Simulation summary

crystal; space group; method; ΘD (elastic) [K]
AlIrRhTa; I-4m2, tetragonal; DFT-PBEsol; 346.7
Heusler Co2FeSn; Fm-3m; DFT-PBEsol; 342.5
SrPtO3; Cmcm; DFT-HSE06; 434.1
YSc2Al3N6; P3m1; DFT-r2SCAN; 858.9
Cu3GaO6Y2; C2/m, monoclinic; MACE-MPA-0 (machine-learned potential); 368.1
ScIn3GaN5; R3m; HISS; 450.9
RuTa3; P4/mmm, tetragonal; DFT-r2SCAN; 323.1
Ir5Pt; Cmmm, orthorhombic; DFT-PBEsol; 418.1
B4Ni5RhSc2; Cmmm, orthorhombic; PET-OMat-S (machine-learned potential); 609.1
Al4NP3; Amm2, orthorhombic; MACE-MPA-0 (machine-learned potential); 535.5
CsIn2NbTe4; I-42m, tetragonal; DFT-PBEsol; 103.4
AlCd3O6Sc; R3m, rhombohedral; DFT-PBEsol; 315.2
BaINaO6Sr; F-43m, cubic; MACE-MPA-0 (machine-learned potential); 392.5
CdILiTe; R3m, rhombohedral; DFT-PBEsol; 140.8
Ti3MoC2N2; Cmmm; DFT-PBEsol; 897.1
Mg5OSe4; I-4m2; DFT-PBEsol; 299.4
In3P2Sb; Cm, monoclinic; DFT-PBEsol; 247.3
In2MgO6Zn2; R3m, rhombohedral; DFT-PBEsol; 407.2
AgAsCaO4; I-4, tetragonal; DFT-r2SCAN; 158.8
Al4AsNP2; Pmm2, orthorhombic; PET-MAD-S 1.6 (machine-learned potential); 558.1
MgNY3; Pmmm, orthorhombic; DFT-HSE06; 343.1
LiMg3O4Rb; Cm, monoclinic; DFT-PBEsol; 526.6
Ca2H4Pt; I4/mmm, tetragonal; BEEF-vdW; 336.8
Hg3PbS4; I-42m, tetragonal; DFT-PBEsol; 102.4